H/Si(100)-(2×1) at 1 ML coverage (one H on each dimerized Si), band of the umbrella of CH3 bonded to O (mixed with the antisymmetric deformation of CH3 bonded to C; antisymmetric deformation of CH3 bonded to O; one mode per cell) at the reacting site after the step Si-H* + Hf(MeCp)2Me(OMe) → Si-Hf(MeCp)2(OMe)* + CH4, cell area 1.2 nm² / r2SCAN+rVV10 (remark: not checked against measurements; the product may have lower forms) / infrared intensity I_⊥ (per cell, field perpendicular to the surface plane): 0.6 km/mol